We ran ωB97M-V/SMD//B3LYP-D4 on aqueous OH⁻ cleavage of the Si-Sb bond of the SiF₃-SbH₂ cluster, a model of antimony-doped silicon (1 M etchant, 3 more waters treated explicitly, associative channel) (remark: this method missed its lab check; the change with temperature is unreliable) and found that its ΔG‡ at 80 °C (maximum rise in G from the reactants or any prior minimum) is 44.4 kJ/mol and its per-bond log10 TST rate (rate in s⁻¹) for 1 M etchant at T = 80 °C is 6.3.